Computed values

| formula | symmetry | case | functional | remark | surface energy [J/m²] |
|---|---|---|---|---|---|
| Fe6Pt5Ni | Immm | (001) surface, 11.2 Å film | r2SCAN | - | 2.22 |
| (110)-oriented TiRh<sub>5</sub>Ga<sub>4</sub> surface | P4/mmm | 6.2-Å-thick slab | PBEsol | - | 1.73 |
| (100)-oriented ZrMoN surface | P4/nmm | 4.8-Å-thick slab | PET-OMat-S (machine-learned potential) | - | 2.60 |
| (101)-oriented Y<sub>2</sub>Au<sub>2</sub>Sn surface | P4<sub>2</sub>/mnm | 10.7-Å-thick slab | PET-MAD-S 1.6 (machine-learned potential) | - | 1.03 |
| (100)-oriented ordered Ga<sub>0.2</sub>Al<sub>0.8</sub>N surface | I-4 | 13.9-Å-thick slab | PET-OMat-S+D3(BJ) (machine-learned potential) | - | 4.35 |
| (010)-oriented double perovskite LiLa<sub>2</sub>NbO<sub>6</sub> surface | - | 11.5-Å-thick slab | HISS | doubtful: it includes the strain energy of another functional's geometry | 1.10 |
| PdAuSn | I4mm | (110) surface, 12.5 Å film | LDA | doubtful: it includes the strain energy of another functional's geometry | 0.77 |
| (010)-oriented Nb<sub>3</sub>B<sub>4</sub> surface | Immm | 4.9-Å-thick slab | PBEsol | - | 4.02 |
| (010)-oriented TlGeI<sub>3</sub> surface | Pnma | 8.6-Å-thick slab | PBEsol | - | 0.17 |
| (11-20)-oriented SrNiTeO<sub>6</sub> surface | P312 | 7.5-Å-thick slab | r2SCAN+rVV10 | doubtful: the cells may be in different spin or electronic states, so their differences needn't come from the stated change | 1.65 |
| TiFePt2 | I4/mmm | (100) surface, 3.8 Å film | PET-OMat-S (machine-learned potential) | - | 2.09 |
| Hf2Rh6C | Fm-3m | (111) surface, 9.2 Å film | HSE12 | doubtful: it includes the strain energy of another functional's geometry | 2.55 |